1. La2ScIn (P4/mmm, tetragonal): DFT-r2SCAN E_f -0.32 eV/atom
2. Rb3Ca2I2Cl5 (I4/mmm, tetragonal): DFT-HSE06 calculated direct gap Eg^dir 5.27 eV, calculated electronic band gap Eg with SOC included 4.94 eV, calculated smallest same-k valence-to-conduction gap with SOC 4.94 eV
3. Y2Ag3Si (Fmmm): DFT-r2SCAN DOS at EF 0.57 per eV per atom
4. Na4Pu3ZrS8 (R-3m, rhombohedral): DFT-r2SCAN magnetic polarization J 0.51 T, spin polarization of the density of states at the Fermi level 100 %
5. Pd5CuAg2 (I4/mmm): DFT-r2SCAN DOS at EF 0.74 per eV per atom
6. V2MoGe (P42/mmc, tetragonal): DFT-r2SCAN R(450 nm) 58 %, R(550 nm) 61 %, R(633 nm) 61 %, R(650 nm) 60 %
7. chervetite (lead(II) pyrovanadate): DFT-r2SCAN average Bader charge of Pb 1.53 e, average Bader charge of V 2.23 e, average Bader charge of O -1.08 e
8. C11H15AgCl2N2O6S (P21, monoclinic): r²SCAN+rVV10 mean Bader atomic volume of silver 21.7 Å³, mean Bader atomic volume of carbon 10.3 Å³, mean Bader atomic volume of oxygen 17.6 Å³, mean Bader atomic volume of nitrogen 14.4 Å³, mean Bader atomic volume of hydrogen 4.0 Å³, mean Bader atomic volume of sulfur 5.1 Å³
9. La3Pt4Si4 (Immm, orthorhombic): DFT-r2SCAN real relative permittivity (n² − k²) at 633 nm -1.3, Im(ε) at 633 nm 11
10. BiAlGeO5 (Pbam): DFT-r2SCAN bismuth electric field gradient (Vzz) 17.1 ×10²¹ V/m², asymmetry parameter η of the Bi EFG tensor 0.42, magnitude of CQ(Bi) 174 MHz, highest nuclear quadrupole resonance frequency of bismuth 28.6 MHz, aluminum electric field gradient (Vzz) -0.74 ×10²¹ V/m², asymmetry parameter η of the Al EFG tensor 0.70
11. Sr2AlPaO6 (P21/c): r²SCAN shifted to the HSE06 gap optical absorption edge at 1 μm⁻¹ (direct transitions only) 5.43 eV, calculated onset energy in excess of the band gap Eg 0.06 eV, optical absorption edge at 10 μm⁻¹ (direct transitions only) 6.15 eV, direct optical absorption coefficient α at λ = 589 nm 0.00 per μm, ideal solar cell efficiency for a 0.5 μm thick absorber with direct absorption only 0.0 %
12. Zr3Co2Si4 (C2/m, monoclinic): DFT-r2SCAN (remark: metallic, and in good metals electrons carry most of the heat) B/G ratio 1.60, longitudinal acoustic velocity 7.03 km s⁻¹, transverse speed of sound 4.10 km s⁻¹, average elastic wave velocity vm 4.55 km s⁻¹, Debye temperature (ΘD) 545 K, κL,min 1.4 W/(m·K)
13. PdPt5Sn2 (Pbam): DFT-r2SCAN 400–700 nm absorption cross section per volume of a sphere in water in the small-particle limit 10 μm²/μm³, 700–1350 nm absorption cross section per volume of a sphere in water in the small-particle limit 2.0 μm²/μm³
14. MnGa2Al6 (P-62m, hexagonal): DFT-r2SCAN manganese electric field gradient (Vzz) 0.60 ×10²¹ V/m², asymmetry parameter η of the Mn EFG tensor 0.00, magnitude of CQ(Mn) 4.83 MHz, highest nuclear quadrupole resonance frequency of manganese 1.45 MHz, gallium electric field gradient (Vzz) 6.16 ×10²¹ V/m², asymmetry parameter η of the Ga EFG tensor 0.00
15. HfCoIn5 (P4/mmm, tetragonal): DFT-r2SCAN hafnium electric field gradient (Vzz) -4.10 ×10²¹ V/m², asymmetry parameter η of the Hf EFG tensor 0.00, magnitude of CQ(Hf) 334 MHz, highest nuclear quadrupole resonance frequency of hafnium 71.6 MHz, cobalt electric field gradient (Vzz) 0.94 ×10²¹ V/m², asymmetry parameter η of the Co EFG tensor 0.00
16. BiSn4Se5 (I4): r²SCAN+rVV10 intraband plasma frequency 3.14 eV, RMS Fermi velocity 6.05 ×10⁵ m/s, ρ0λ product 32.5 ×10⁻¹⁶ Ω m², lowest plasma frequency ωp 2.40 eV, largest intraband plasma frequency 4.25 eV, best-axis ρλ 20.7 ×10⁻¹⁶ Ω m²
17. YZr2Pd9 (P4/mmm, tetragonal): DFT-r2SCAN mean Bader atomic volume of yttrium 13.1 Å³, mean Bader atomic volume of zirconium 12.5 Å³, mean Bader atomic volume of palladium 17.5 Å³
18. Y10In3Bi3 (P-62m): DFT-r2SCAN incompressibility 61 GPa
19. Cm2SeF4 (R-3m, rhombohedral): DFT-r2SCAN effective mass of electrons 31.00 m0
20. Y2Rh5Sb2 (P4/mmm): DFT-r2SCAN density of states at the Fermi level with spin-orbit coupling 0.69 per eV per atom
21. CaLaCrTiO6 (Pc, monoclinic): r²SCAN+U average chromium spin moment with its induced spin polarisation included 3 Bohr magnetons
22. La2B4O9 (P-1): DFT-r2SCAN electron effective mass at 4° from the b axis 10 m0, electron effective mass at 19° from the a axis 39 m0
23. Sr2BiCuO6 (C2/m, monoclinic): DFT-r2SCAN effective mass of electrons 4.30 m0
24. K2ZrSi3O9·H2O (P212121): r²SCAN with spin–orbit coupling spin-orbit-induced spin splitting in the valence band 0.00 meV, conduction-electron spin splitting 0.00 meV